Computed values

formula & symmetry & case & functional & result \\
\hline
Au$_5$RhZr$_6$ & C2/m & - & r²SCAN & density of states at the Fermi level with spin-orbit coupling 0.57 per eV per atom \\
Pd$_3$Sr$_2$ & Cmce & - & r²SCAN & worst-axis ρ$_{0λ}$ 41.2 ×10⁻¹⁶ Ω m² \\
ZnYB$_5$O$_{10}$ & P2$_1$/c & - & r²SCAN & average volume per atom 8.9 Å³ per atom \\
La$_3$O$_7$P & C2/m & - & r²SCAN & energy offset between the first and second valence bands 0.00 eV \\
Ru$_2$YCaSi$_4$ & Pm & - & r²SCAN & worst-axis ρ$_{0λ}$ 56.8 ×10⁻¹⁶ Ω m² \\
BaMgSn & P63/mmc & - & r²SCAN & E$_{form}$ -0.61 eV per atom \\
CuFe$_5$P$_6$O$_{24}$ & R3 & - & r²SCAN+U & E$_{form}$ -2.06 eV per atom \\
YFe & R-3m & - & r²SCAN+rVV10 & Y 4d projected DOS at the Fermi level (states/eV per Y atom) 0.66; Fe 3d projected DOS at the Fermi level (states/eV per Fe atom) 0.76 \\
RuNi$_4$W & Cmmm & 99Ru Mössbauer resonance & r²SCAN & ruthenium isomer shift referenced to metallic ruthenium 0.06 mm/s; electric quadrupole interaction parameter eQV_zz for ruthenium -0.17 mm/s; zz component of the Ru electric-field-gradient tensor in its principal axis system -2.22 ×10²¹ V/m²; Ru quadrupolar asymmetry parameter η$_Q$ 0.05 \\
LuYO3 & C2 & - & r²SCAN & Lu–O nearest-neighbor distance 2.19 Å; Y–O nearest-neighbor distance 2.22 Å \\
FeTeSe & P2/m & - & r²SCAN & E$_{form}$ -0.16 eV per atom \\
Tl4CrI6 & P4/mnc & - & r²SCAN+U+rVV10 & ⟨q$_{Bader}$⟩(Tl) 0.60 e; ⟨q$_{Bader}$⟩(Cr) 1.13 e; ⟨q$_{Bader}$⟩(I) -0.59 e \\